First-principles data

HfZrS2Te2 (P2/m), sheet, 2 layers / HISS+SOC / theoretical Eg 0.0 eV
Pt4Pd5Zn4, (110) film, about 14 Å thick (on the ordered crystal's own axes), with Au for the outermost Pt / HISS / E_vac − EF 4.7 eV
(100)-oriented Cu2Ag7 surface (#12), film 17.3 angstroms in thickness / HSE / DOS within ~0.2 eV of EF 0.234 states/eV per atom
Ag2AuVSe4 (P-42m) / rSCAN / theoretical Eg 0.6 eV
PdIrLa2 (#38) / PET-MAD-S 1.6 (machine-learned potential) / G_Hill 18.24 GPa / E_VRH 50.46 GPa / ν_VRH 0.383 / aggregate compressional wave velocity VP 3.117 km s⁻¹ / shear sound speed (polycrystalline) 1.356 km s⁻¹ / elastic Debye temperature θD 157.8 K
AlZr3N2 (#194), hafnium at the zirconium position (6-fold site), substitution level 1/24 / PET-OMat-S (machine-learned potential) / substitution energy 0.0 eV
ScAuSnS2Se (Cmcm), Br substituting for Se, 1 in 6 / MS-PBEl (remark: doubtful: it includes the strain energy of another functional's geometry) / substitution energy 0.3 eV
Zn8Hf3Sc (#156), neutral zinc antisite on the hafnium site (next to 3 Hf, 1 Sc and 12 Zn), 36 atoms per supercell, pure elements as reference / HSE (remark: doubtful: it includes the strain energy of another functional's geometry) / defect formation energy 0.1 eV
ordered Ag2CuAl3.5In0.5 (#8), dopants on mutually distant sites / vdW-DF-C09 (remark: doubtful: it includes the strain energy of another functional's geometry) / pairwise interaction energy ΔE_int (positive = repulsive) -0.120 eV
Zn4Se3Te (I-42m), neutral Te interstitial, 32-atom cell, from the pure elements / GGA-PBEsol / defect formation energy 2.8 eV
Rh2MnSi (#139) / GGA-PBEsol / DOS within ~0.4 eV of EF 0.483 states/eV per atom / near-EF spin polarization 17.97 % / maximum site-projected spin moment 3.547 μ_B
ScAlN2 (Pm), neutral N vacancy (site 5 of 8), 32-atom cell, from the pure elements / r²SCAN / defect formation energy 5.7 eV
Zr3O (#182) / r2SCAN-L / DOS within ~0.4 eV of EF 0.680 states/eV per atom
IrTa (#123) / PET-OMat-S (machine-learned potential) / bulk modulus K 261 GPa
In5Ir2, (001)-cut slab, roughly 11 angstroms thick / optPBE-vdW / E_vac − EF 4.2 eV
SrMgZn2Ge2 (P-3m1) / HSE / theoretical Eg 0.0 eV